Calculated properties

* Ti$_{3}$TaNb$_{4}$ (Immm): r2SCAN elastic constant (C44) 11.1 GPa, elastic constant (C55) 33.9 GPa, elastic constant (C66) 36.5 GPa
* Sr2PtAs2 (C2/m): r2SCAN+rVV10 elastic constant (C44) 34.6 GPa, elastic constant (C55) 44.3 GPa, elastic constant (C66) 26.4 GPa, elastic constant (C15) -13.3 GPa, elastic constant (C25) -0.1 GPa, elastic constant (C35) -6.6 GPa
* BaMg$_{2}$ZnIn (I4mm): r2SCAN elastic constant (C11) 67.3 GPa, elastic constant (C12) 12.8 GPa, elastic constant (C13) 28.7 GPa, elastic constant (C33) 45.4 GPa, elastic constant (C44) 23.0 GPa, elastic constant (C66) 18.4 GPa
* Sb$_{2}$O$_{3}$ (C2/m): r2SCAN+rVV10 elastic constant (C46) -3.3 GPa
* C$_{6}$H$_{16}$F$_{4}$N$_{2}$Si (P2$_{1}$): r2SCAN+rVV10 elastic constant (C44) 11.4 GPa, elastic constant (C55) 4.1 GPa, elastic constant (C66) 5.9 GPa, elastic constant (C15) 2.8 GPa, elastic constant (C25) 2.2 GPa, elastic constant (C35) -2.7 GPa
* Ni2Al9 (P21/c): r2SCAN elastic constant (C11) 223 GPa, elastic constant (C12) 68.3 GPa, elastic constant (C13) 47.7 GPa, elastic constant (C22) 197 GPa, elastic constant (C23) 78.3 GPa, elastic constant (C33) 200 GPa
* K$_{4}$GeO$_{4}$ (P$\bar{1}$): r2SCAN elastic constant (C11) 64.1 GPa, elastic constant (C12) 25.2 GPa, elastic constant (C13) 31.2 GPa, elastic constant (C22) 67.3 GPa, elastic constant (C23) 35.7 GPa, elastic constant (C33) 56.3 GPa
* Sr$_{3}$RuN$_{3}$ (Cmcm): r2SCAN elastic constant (C44) 40.7 GPa, elastic constant (C55) 34.1 GPa, elastic constant (C66) 37.1 GPa
* Ti$_{6}$NbRh$_{5}$ (Immm): r2SCAN elastic constant (C44) 66.3 GPa, elastic constant (C55) 98.1 GPa, elastic constant (C66) 67.3 GPa
* La3Fe2Si2N3 (I4/mmm): r2SCAN elastic constant (C11) 191 GPa, elastic constant (C12) 110 GPa, elastic constant (C13) 84.1 GPa, elastic constant (C33) 288 GPa, elastic constant (C44) 73.4 GPa, elastic constant (C66) 80.0 GPa
* C16H39NaO6Si3 (R3): r2SCAN+rVV10 elastic constant (C11) 14.0 GPa, elastic constant (C12) 5.4 GPa, elastic constant (C13) 3.9 GPa, elastic constant (C33) 20.5 GPa, elastic constant (C44) 4.5 GPa, elastic constant (C14) -1.7 GPa
* Zr (Fm$\bar{3}$m): r2SCAN elastic constant (C11) 113 GPa, elastic constant (C12) 77.7 GPa, elastic constant (C44) 50.7 GPa